Q: What does r²SCAN+rVV10 give for In2S3 [No. 169] (calculated at 600 K)?
A: The lattice thermal conductivity is 1.1 W m-1 K-1, the isotopically pure lattice thermal conductivity is 1.1 W m-1 K-1, the lattice thermal conductivity κ_L for 100 nm grains is 0.80 W m-1 K-1, the phonon thermal diffusivity is 0.70 mm²/s, the isochoric volumetric heat capacity is 1.57 MJ/(m³ K) and the heat-capacity-weighted mean anharmonic linewidth relative to frequency (%) is 4.8.